1. breyite (monocalcium silicate), Pd replacing Si (Pd_Si) (site 2 of 3), 1-in-6 replacement: hybrid DFT (HSE06) unit-cell parameter a 6.902 Å, unit cell dimension b 6.668 Å, c-axis lattice parameter 9.290 Å, lattice volume change on a per-atom basis 1.397 %
2. Mg3S7SeZn5 (P3m1, trigonal): DFT (r2SCAN) calculated largest Eg near the Fermi energy 2.342 eV, calculated electronic gap between occupied and empty levels 2.342 eV